DFT results

Nb4Se3S (space group P-6m2), at 15 GPa by PBEsol -> minimum optical phonon frequency ω_min at the Γ point (imaginary modes negative) 92.68 cm-1
AlBNP (space group No. 26), (100) plane strained biaxially by +3% by r²SCAN -> elastic strain energy 23.50 meV atom⁻¹, average in-plane normal stress (+ tensile, − compressive) 10.54 GPa
KLiSe (space group No. 187) by WC -> directional harmonic mean hole mass ⟨1/mh*⟩⁻¹ 0.938 m_e, Voigt–Reuss–Hill shear modulus 15.57 GPa, VRH-averaged elastic modulus E 38.36 GPa, C11 57.16 GPa, C12 19.53 GPa
IrPt2Al3 (space group No. 65) by r²SCAN+rVV10 -> mean density of states in a window of roughly ±0.2 eV centred on EF 0.323 states/eV per atom
NbTiSi (space group No. 139) by HSE03 -> volume 16 Å³/atom
Zn2SnSiSbP3 (space group No. 1) by PBEsol -> calculated band-gap energy 0.7 eV
LiZn2InO4 (space group No. 121) by r²SCAN -> density 5.362 g/cm^3, mean nearest-neighbour (NN) spacing 1.987 Å, lattice parameter a 4.571 Å, unit cell dimension c 9.385 Å, ⟨dNN⟩ (In site, 4-fold coordination) 2.062 Å
ordered ZrTe0.75Se1.25 (space group No. 8) by r²SCAN+rVV10 (remark: doubtful: it includes the strain energy of another functional's geometry) -> alloy formation enthalpy from the P-3m1 parent compounds ZrTe2 and ZrSe2 11.12 meV atom⁻¹
Ta2TiMo9 (space group No. 71) by PBEsol -> polycrystalline longitudinal sound velocity 5.893 km/s, shear sound speed (polycrystalline) 3.017 km/s, Debye temperature from elastic constants 402.6 K
HfMnFe6Al4 (space group No. 12) by PBEsol -> mean Mn–neighbor distance (8 nearest neighbors) 2.487 Å, mean Hf–neighbor distance (8 nearest neighbors) 2.518 Å
rock-salt InP (space group Fm-3m) by HSE12s -> mean density of states in a window of roughly ±0.2 eV centred on EF 0.426 states/eV per atom, Fermi-surface average of vF 7.976 10⁵ m/s
HfTaAsP (space group P-6m2) by OFR2 (remark: doubtful: it includes the strain energy of another functional's geometry) -> formation energy -0.9 eV/atom